DFT results

formula & system & theory & remark & ΔE relative to the m-phase film [meV per formula unit] \\
\hline
polar Pca2₁ phase of ZrO2 with 12.5 cat.% Gd and compensating vacancies on 3.12% of O sites & epitaxially strained to the (001) plane of the polar phase at -2% biaxial strain, in its own lowest-energy orientation, single Zr28Gd4O62 SQS & r2SCAN+rVV10 & not checked against measurements & -8.8 \\